Si(100)-(2×1), with one H on each dimer atom, reaction Si-H* + HfI4 → Si-I* + HfHI3, 1.18 nm² cell by r²SCAN+rVV10 -> r(Si–I) for the bond formed, product structure 2.48 Å